Computed values

According to GGA-PBE, a sheet of WSTe (remark: doubtful) has an ionisation energy of 5.67 eV.
At the LDA level, a sheet of ZrPI (remark: doubtful) shows an ionisation energy of 6.48 eV.
At the SCAN level, a sheet of InGaSe2 (uniaxial strain εyy = +0.8%, y in-plane and ⊥ shortest lattice vector) (remark: doubtful) shows an ionisation energy of 6.06 eV.
According to r²SCAN, a sheet of MoSeTe (+2% biaxial strain in its plane) (remark: doubtful) has an ionisation energy of 5.76 eV.
At the LDA level, a sheet of SnO (+2% biaxial strain in its plane) shows an ionisation energy of 5.58 eV.
At the r²SCAN level, a sheet of manganese dibromide (lattice parameters set to MnCl2 values) shows an ionisation energy of 6.22 eV.
According to LDA, a sheet of HfZrSn2S8 has an ionisation energy of 6.80 eV.
At the r²SCAN level, a sheet of CdMnCl4 (+1.2% biaxial strain in its plane) shows an ionisation energy of 6.94 eV.
According to HSE, a sheet of antimony(III) sulfide has an ionisation energy of 5.73 eV.
At the GGA-PBE level, a sheet of lead monoxide (lattice parameters set to SnO values) shows an ionisation energy of 4.40 eV.
According to HSE06@PBE, a sheet of BiSbTe3 (+1.5% uniaxial strain in its plane, at right angles to a shortest lattice vector) has an ionisation energy of 5.29 eV.
According to rVV10, a sheet of WMoSeTe3 (remark: doubtful) has an ionisation energy of 4.85 eV.
According to rev-vdW-DF2, a sheet of GST-124 (remark: doubtful) has an ionisation energy of 4.81 eV.
According to GGA-PBE, a sheet of cadmium(II) iodide has an ionisation energy of 6.42 eV.
At the GGA-PBE level, a sheet of GaSbSe2Te (biaxially strained in plane by +4.5%) (remark: doubtful) shows an ionisation energy of 5.67 eV.
According to r²SCAN, a sheet of Hf4ZrSe10 (biaxially strained in plane by +4.8%) has an ionisation energy of 6.34 eV.
According to SCAN, a sheet of GeSb2SeTe3 (remark: doubtful) has an ionisation energy of 6.02 eV.
At the GGA-PBEsol level, a sheet of Sb2SeTe2 (biaxially strained in plane by +3%) (remark: doubtful) shows an ionisation energy of 5.12 eV.
According to LDA, a sheet of thallium gallium sulfide (biaxially strained in plane by +1%) (remark: doubtful) has an ionisation energy of 6.74 eV.
At the rev-vdW-DF2 level, a sheet of copper tungsten sulfide (biaxially strained in plane by +1%) shows an ionisation energy of 5.83 eV.
According to r²SCAN, a sheet of tungsten disulphide (uniaxial strain εyy = +2%, y in-plane and ⊥ shortest lattice vector) has an ionisation energy of 5.86 eV.
According to LDA, a sheet of BiSbI6 (uniaxial strain of -2% parallel to the shortest primitive vector) has an ionisation energy of 6.13 eV.
According to LDA, a sheet of AsTeCl has an ionisation energy of 5.75 eV.
According to HSE06@PBE, a sheet of ZrSSe (+0.8% biaxial strain in its plane) (remark: doubtful) has an ionisation energy of 6.26 eV.
According to GGA-PBEsol, a sheet of Ge5SiP6 has an ionisation energy of 5.67 eV.
At the PBE0@PBE level, a sheet of tin(IV) sulfide (biaxially strained in plane by +3%) shows an ionisation energy of 7.86 eV.
At the GGA-PBE level, a sheet of SnSSe (biaxially strained in plane by +0.8%) (remark: doubtful) shows an ionisation energy of 6.69 eV.
According to HSE, a sheet of ScBiSb2Te6 (biaxially strained in plane by +0.5%) (remark: doubtful) has an ionisation energy of 5.13 eV.
According to HSE06@PBE, a sheet of ZrSn3S4Se4 (remark: doubtful) has an ionisation energy of 6.55 eV.
According to GGA-PBE, a sheet of ZrPtS2Se2 (remark: doubtful) has an ionisation energy of 5.35 eV.
At the GGA-PBEsol level, a sheet of SnPtSe4 (-1.2% biaxial strain in its plane) shows an ionisation energy of 5.36 eV.
According to r²SCAN, a sheet of SnSiS2Se2 (remark: doubtful) has an ionisation energy of 6.30 eV.